Calculated properties

Cs3Ca2Cl7 [I4/mmm] by DFT-r2SCAN → calculated density 2.96 g cm⁻³, energy above the convex hull of competing phases -1 meV/atom, atomisation energy per atom 3.84 eV per atom
Mg2BeN2 [I4/mmm] by DFT-HSE06 → calculated band gap 2.0 eV
Ge3Se4 [P2_12_12_1] by DFT-HSE06 → calculated direct band gap 1.21 eV, calculated electronic band gap E_g with SOC included 1.03 eV
CuGaSnS4 [I-4] by DFT-r2SCAN → mean atomic volume 22 A^3/atom
Ge3SiTe4 [Pm-3m] by DFT-HSE06 → calculated band gap 0.0 eV
Zr3V4Fe2 [P-1] by DFT-r2SCAN → maximum magnetic moment on an individual atom 2.33 μ_B, magnetic polarization J 0.02 T, abs((N_↑ − N_↓)/(N_↑ + N_↓)) at E_F 33 %
Fe13Ga3 [Amm2] by r2SCAN+DMFT at 600 K with a fixed double counting, paramagnetic → DMFT bandgap E_g in the PM phase 0.0 eV, highest DMFT-calculated instantaneous local moment along the quantization axis 2.58 μ_B, largest persistent on-site moment along one axis in the paramagnetic DMFT solution 2.27 μ_B
Cd5TeS4 [I-4m2] by r2SCAN+rVV10 → calculated band gap 0.9 eV; vs experiment: CdS0.8Te0.2 (alloy, wurtzite, P63mc): optical gap 2.0 eV (film, direct allowed transition, optical transmission)
Fe7Ir [Im-3m] by PBEsol+DMFT at 600 K with a fixed double counting → spectral weight on magnetic ions normalised to the total at the poorer edge of the DMFT energy gap, assigned 0 if there is no gap or a broad band sets it 0.00 %, site-averaged persistent magnetic moment μ_Fe in DMFT 2.11 μ_B
Cs2(N3)Cl [P4/mbm] by DFT-HSE06 → calculated band gap 5.2 eV
FeCoB [Ima2] by DFT-r2SCAN → calculated density 7.85 g cm⁻³, energy above the convex hull of competing phases 22 meV/atom, atomisation energy per atom 5.43 eV per atom, electronic density of states at the Fermi level N(E_F) 0.49 per eV per atom
NiCrO4 [Cmcm] by PBEsol+DMFT at 600 K → spectral weight on magnetic ions normalised to the total at the poorer edge of the DMFT energy gap, assigned 0 if there is no gap or a broad band sets it 6 %